DFT results

Within r2SCAN+rVV10, NbPdTe<sub>2</sub> in #14 is found to have an average volume per atom of 24.5 Å^3/atom.

NaTl2Cu2F6 in C2/m was studied in r2SCAN, where its nearest-neighbour bond length d(Cu–F) equals 1.85 Å, its nearest-neighbour bond length d(Na–F) equals 2.24 Å and its nearest-neighbour bond length d(Tl–F) equals 2.71 Å.